According to RPBE ΔSCF on r²SCAN+rVV10 geometries, a Si atom (bonded to 2 H, and to 2 Cu of the surface) of intact adsorbed SiH2I2 on adsorbate-free Cu(111) (adsorbed at a surface density of 1.14 × 10¹⁴ per cm²) (remark: its lab check passed, but had no case like this; partly dissociated, with a bond stretched by over 18%; at best metastable, as a reacted form is lower) has a core-level Si 2p3/2 binding energy (from the Fermi level, calibrated to one measured line) of 100.19 eV.

At the B2GP-PLYP-D3(BJ)//ωB97X-D3(BJ) level, the gas-phase dissociation PhCOOH → C7H5O (SMILES O=[C]c1ccccc1) + OH (parent molecule: benzoic acid) (remark: not checked against measurements) shows a bond dissociation energy at 0 K of 4.58 eV.

According to transition-state theory on r²SCAN+rVV10, the reaction [C4H12NSi]* + Ru(tmm)(CO)3 → [C4H12NSi]Ru(tmm)(CO)2* + CO (Ru(tmm)(CO)3 = tricarbonyl(trimethylenemethane)ruthenium) at a full inhibitor layer of bis(dimethylamino)dimethylsilane (bound by SiMe2(NMe2)2 + H* → SiC4H12N* + C2H7N; 1.7 per nm²) on amorphous HfO2 with 6.7 OH per nm² (1.19 nm² cell, gas at 10 Pa) (remark: not checked against measurements; an unconfirmed saddle; one patch of a glass that a learned potential made; with estimated vibrations) has a log10 of the net rate per site in s⁻¹, ignoring competing reactions (150 °C) of -19.8, a log10 of the net rate per site in s⁻¹, ignoring competing reactions (250 °C) of -16.1 and a log10 of the net rate per site in s⁻¹, ignoring competing reactions (350 °C) of -13.6.

At the harmonic transition-state theory on RPBE//rev-vdW-DF2 level, the reaction Rh(Me-amd)(CO)* → Rh(CO)* + Me-amd* on Rh(111) (Me-amd: N,N'-dimethylacetamidinate) shows a log10 of the forward rate constant in s⁻¹ (200 °C) of 7.8, a log10 of the forward rate constant in s⁻¹ (300 °C) of 8.8, a log10 of the forward rate constant in s⁻¹ (400 °C) of 9.4 and a log10 of the backward rate constant in s⁻¹ (300 °C, per site at unit coverages) of 10.5.

At the rev-vdW-DF2 level, the band of the scissor of CH2 bonded to C and N (mixed with the antisymmetric deformation of CH3 bonded to C; the higher in wavenumber of 2 such; one mode per cell) at the reacting site after the step Hf(NEtMe)4 → Hf(NEtMe)3* + NEtMe* on bare (0001) surface of β-Si$_3$N$_4$ (lateral cell size 1.5 nm²) (remark: such values missed their lab check in r2SCAN+rVV10; the product may have lower forms) shows a harmonic wavenumber of 1437 cm-1.

According to HSE06 on r²SCAN geometries, an O atom (neighbours Ga at 1.86 Å (which has 4 O), Ga at 1.88 Å (5 O), Ga at 2.00 Å (6 O); H at 2.19 Å; 2.19 Å from the defect) at an O vacancy holding two H (charge 0; as two H on metals; the missing O was bonded to 4 Ga; nearest metals Ga at 1.8 Å, Ga at 2.1 Å, Ga at 2.2 Å, Ga at 2.3 Å and Ga at 3.2 Å) in amorphous Ga$_2$O$_3$ (a-Ga$_2$O$_3$) (remark: such values missed their lab check; a learned potential made the glass) has a quadrupole coupling C_Q of ¹⁷O of 5.26 MHz and a field-gradient asymmetry η of 0.43.

At the transition-state theory on r²SCAN+rVV10 level, the reaction [Cl]* + Ru(EtCp)2 → EtCp* + [Cl]Ru(EtCp) (Ru(EtCp)2 = bis(ethylcyclopentadienyl)ruthenium) at a full inhibitor layer of trichloro(propyl)silane (bound by Si(nPr)Cl3 → SiC3H7Cl2* + Cl*; 1.7 per nm²), less one molecule per cell, on pristine TiN(100) (1.78 nm² supercell, gas pressure 10 Pa) (remark: not checked against measurements; no saddle was found; the products lie above the transition state; with estimated vibrations) shows a log10 of the net rate per site in s⁻¹, ignoring competing reactions (150 °C) of -36.9, a log10 of the net rate per site in s⁻¹, ignoring competing reactions (250 °C) of -26.7 and a log10 of the net rate per site in s⁻¹, ignoring competing reactions (350 °C) of -21.4.

According to rev-vdW-DF2, an ordered monolayer of the thiol C6H5F9S (R-SH → RS* + ½ H2, R = 1H,1H,2H,2H-perfluorohexyl) on bare Mo(110) substrate (2.86 × 10¹⁴ molecules/cm², 1 per cell) (remark: this kind of calculation missed its lab check) has a monolayer thickness (from the uncoated surface's top atom to the molecules', not counting H) of 8.1 Å.

According to a collision-limit estimate on PBE0-D3(BJ), the gas-phase reaction Y(nPr)3 → Y(nPr)2 + nPr (remark: not checked against measurements) has a log10 of an upper bound on the high-pressure rate constant in s⁻¹ (200 °C) of -8.3, a log10 of an upper bound on the high-pressure rate constant in s⁻¹ (300 °C) of -3.2 and a log10 of an upper bound on the high-pressure rate constant in s⁻¹ (400 °C) of 0.3.

According to r2SCAN, an O atom (bonded to 4 In; 3.74 Å from the defect) at an O vacancy holding two H (charge +2; as one H on metal and a hydroxyl; the missing O was bonded to 3 In; nearest metals In at 1.8 Å, In at 2.3 Å, In at 2.3 Å, In at 3.2 Å and In at 3.6 Å) in non-crystalline In–Ga–Zn oxide with [In]:[Ga]:[Zn] = 10:1:1 (remark: such values missed their lab check; a learned potential made the glass) has a quadrupole coupling C_Q of ¹⁷O of 2.79 MHz and a field-gradient asymmetry η of 0.70.

At the RPBE on r²SCAN+rVV10 geometries level, one Fe atom on free-standing nanoporous graphene with a H-terminated one-ring pore (6 C atoms removed, 6 rim atoms each bonded to one H) (remark: the same calculation in r2SCAN+rVV10 missed its lab check) shows a binding energy (at its deepest site, against the free atom, positive if bound) of 0.44 eV and an energy relative to an adatom on the pristine sheet (at its deepest site) of -0.46 eV.

At the HSE06 level, interstitial H near the interface of HfO2/SiO2 on Si0.75Ge0.25(001) strained to Si (1.6 Å into the amorphous SiO2 from interface 1, the upper (001) face of Si0.75Ge0.25 against SiO2, bonded to 1 O at charge +1, bonded to 1 Si at charge -1) (remark: one site in one model; its depth differs with its charge) shows a net spin moment (charge state +1) of 0.00 μB, a length of the H atom's shortest bond, to O (charge state +1) of 0.972 Å and an intrinsic atomic orbital (IAO) charge of the H atom (charge state +1) of 0.45 e.

According to harmonic transition-state theory on RPBE//rev-vdW-DF2, the surface reaction CH$_2$CHCC(ads) → CHCHCC(ads) + H(ads) on the Mo/N-terminated (001) plane of β-Mo$_2$N (remark: the program warned about an electronic state) has a log10 of the forward rate constant in s⁻¹ (200 °C) of 7.0, a log10 of the forward rate constant in s⁻¹ (300 °C) of 8.1 and a log10 of the forward rate constant in s⁻¹ (400 °C) of 8.8.

According to harmonic transition-state theory on RPBE//rev-vdW-DF2, the decomposition SiCl$_2$I$_2$* → SiClI$_2$* + Cl* over Si-terminated PtSi(011), indexed with b < a < c (remark: a pose with a barely broken bond is lower; further bonds break past the saddle; the reactant is unbound in this method, so this means little) has a log10 of the forward rate constant in s⁻¹ (200 °C) of 7.3, a log10 of the forward rate constant in s⁻¹ (300 °C) of 8.3 and a log10 of the forward rate constant in s⁻¹ (400 °C) of 9.0.

According to r2SCAN, hexagonal tantalum nitride [P$\bar{6}$m2, no. 187] (isostructural with WC, stretched biaxially to equal strains in the (10$\bar{1}$0) plane, thickness free to change) has a mean in-plane true stress (at 0.8% biaxial strain) of 6.36 GPa, a mean in-plane true stress (at 2% biaxial strain) of 15.2 GPa, a mean in-plane true stress (at 4% biaxial strain) of 28.1 GPa, a mean in-plane true stress (at 6% biaxial strain) of 38.4 GPa, a mean in-plane true stress (at 8% biaxial strain) of 46.4 GPa and a mean in-plane true stress (at 10% biaxial strain) of 52.3 GPa.

According to r²SCAN+rVV10, single V adatom on freestanding single-layer h-BN with an B-centred tetravacancy (central B and its three neighbours removed) (remark: not checked against measurements; the atom falls into the opening, which then holds it; leaving the opening costs more) has a barrier to pass through the sheet from where it lands of 0.00 eV.